[ωB97X-D3(BJ)] entrance-channel complex of the protolysis TaCl5(g) + CH3C(O)OH(g) → Ta(CH3C(O)O)Cl4(g) + HCl(g), 2S+1 = 1: Ta–Cl separation for the bond that undergoes scission in the reaction = 2.41 angstrom, MBO(Ta–Cl) for the bond broken during the reaction = 0.88, H–O separation for the bond that undergoes scission in the reaction = 0.99 angstrom, MBO(H–O) for the bond broken during the reaction = 0.87, d(Ta–O) for the bond formed by the reaction = 2.17 angstrom, Mayer bond order of the Ta–O bond formed in the reaction = 0.45